We ran r2SCAN on a (001) slab of CuAg₅In₂ (P4/mmm, #123) and found that its surface energy is 0.90 J/m2.
When a (101) slab of Ta₄MnSi₃ (I4/mcm, #140) is calculated with r2SCAN, the surface energy is 2.74 J/m2.
We ran r2SCAN on a (112̄) slab of Mg₄W₃TeO₁₆ (P2, #3) and found that its surface energy is 0.94 J/m2.
We ran r2SCAN on a (013) slab of Ag₂BiBrClF₃ (P1̄, #2) and found that its surface energy is 0.17 J/m2.
We ran r2SCAN on a (110) slab of Sc₄WRu₅ (P4/m, #83) and found that its surface energy is 2.29 J/m2.
We ran r2SCAN+rVV10 on a (100) slab of polonium(IV) oxide (PoO₂) (Fm3̄m, #225) (remark: perhaps lowered by a distortion) and found that its surface energy is 0.91 J/m2.
We ran r2SCAN+rVV10 on the (010) surface of Ac2MgHfSe6 (P21/c) and found that its surface energy is 0.75 J/m2.
When a (100) slab of ordered Hg₀.₅Cd₀.₅F₂ (P4/mmm, #123) is calculated with r2SCAN+rVV10, the surface energy is 0.69 J/m2.
When a (0001) slab of Ta₃Zn₂N₂ (P6₃/mmc, #194) is calculated with r2SCAN, the surface energy is 1.07 J/m2.
We ran r2SCAN on a (001) slab of TlCo₃O₆ (Cmcm, #63) (spin-unpolarized) and found that its surface energy is 0.40 J/m2.
We ran r2SCAN on a (120) slab of LaY(BO₃)₂ (Pmn2₁, #31) and found that its surface energy is 0.85 J/m2.
When a (001) slab of Cu₃PTe₄ (I4̄2m, #121) is calculated with r2SCAN+rVV10, the surface energy is 0.49 J/m2.
We ran r2SCAN on the (0001) surface of Pt4ZnAl4Si3 (R3m) and found that its surface energy is 0.96 J/m2.
We ran r2SCAN on a (113) slab of calcium orthoarsenate (Ca₃(AsO₄)₂) (C2/c, #15) and found that its surface energy is 0.78 J/m2.
We ran r2SCAN on the (130) surface of Lu6Zr13N20 (I4/m) and found that its surface energy is 1.60 J/m2.
When a (001) slab of CsSc₃Rh₂Sn (I4/mmm, #139) is calculated with r2SCAN, the surface energy is 0.05 J/m2.